According to rVV10, α-krypton difluoride (I4/mmm) (at 4 GPa) has a CBM effective mass of 0.83 m_0.

At the rev-vdW-DF2 level, ordered SnTe0.125S0.875 (Cm) shows a CBM effective mass of 0.24 m_0.

According to AM05, Mg4CoSTe4 (I-4) has a CBM effective mass of 1.93 m_0.

According to DFT (r2SCAN), delafossite YCuO2 (R-3m) (+3% biaxial strain in the (0001) plane) has a CBM effective mass of 0.68 m_0.

According to hybrid DFT (HSE06), Li3YAs2 (P-3m1) (on the lattice of Li3AcAs2) has a CBM effective mass of 0.39 m_0.

At the DFT-PBEsol level, Lu3InO6 (R-3) shows a CBM effective mass of 0.38 m_0.

According to rev-vdW-DF2, SnPb3O6 (R3) (remark: doubtful: two programs disagree under rev-vdW-DF2) has a CBM effective mass of 0.61 m_0.

According to DFT (LDA), C2H10N2O5 (P21212) has a CBM effective mass of 1.77 m_0.